Simulation summary

Task: estimate the r2SCAN+rVV10 result for PbSiC2 (space group R3m, no. 160).
Answer: formation enthalpy 0.95 eV atom⁻¹

Task: estimate the GGA-PBEsol result for Zn6STe5 (space group P3m1, no. 156) (-1.5% biaxial strain parallel to (10-10)).
Answer: V/N 26.0 Å³ per atom